Calculated properties

We ran r2SCAN on the SnPbPd6(112) surface (space group P4/mmm, No. 123) and found that its surface energy is 1.19 J m⁻².
When MgAu2O4 (space group I41/a) is calculated with r2SCAN with the gap of HSE06, with independent particles, the optical constant k of the film at 193 nm is 1.38 and the thin-film refractive index (n) at λ = 193 nm is 2.02.
We ran r2SCAN on NiW3B3 (space group Cmcm, No. 63) and found that its volume is 10.3 Å³/atom.
We ran r2SCAN on Zn2Na2SiS5 (space group P21, No. 4) and found that its volume is 21.7 Å³/atom.
We ran r2SCAN on the IrBi3O7(112) surface (space group Cmcm, No. 63) and found that its surface energy is 0.61 J m⁻².
When SnLu3Se2 (space group Immm, No. 71) (spin-orbit: if heavy) is calculated with the Boltzmann equation for a metal (on r2SCAN's electron-phonon coupling, with PBEsol's spin-orbit correction), the phonon-limited electrical resistivity at 300 K is 25.02 μΩ cm, the minimum over directions of the phonon-limited resistivity ρ at 300 K (r2SCAN, with SOC correction if any) is 22.86 μΩ cm, the ratio of worst-direction to best-direction resistivity in r2SCAN, after any SOC correction is 1.16, the electron mean free path λ at 300 K (r2SCAN, with any SOC correction) is 9.4 nm, the r2SCAN Drude scattering time τ of electrons at 300 K, including any SOC correction is 12.1 fs and the r2SCAN resistivity of a square wire of width 8 nm at 300 K, including any spin-orbit correction is 37.3 μΩ cm.
When SnHfO4 (space group P2/c, No. 13) is calculated with r2SCAN, the κ_lat along the a axis at 300 K from the phonon Boltzmann equation in r2SCAN is 17.33 W m-1 K-1, the BTE-calculated b-direction phonon thermal conductivity κ_ph at 300 K in r2SCAN is 12.66 W m-1 K-1, the r2SCAN BTE lattice thermal conductivity along c at 300 K is 17.91 W m-1 K-1, the phonon mean free path at 50% cumulative lattice thermal conductivity at 300 K (BTE, r2SCAN) is 76.9 nm, the average lattice thermal conductivity κ_L at 300 K without isotope scattering (Boltzmann transport equation, r2SCAN) is 16.15 W m-1 K-1 and the four-phonon scattering fraction for heat-carrying modes at 300 K from the Boltzmann transport equation with r2SCAN is 2.8 %.
We ran r2SCAN on FeRe2Ti3O (space group Fd-3m, No. 227) and found that its E_form is -0.95 eV per atom.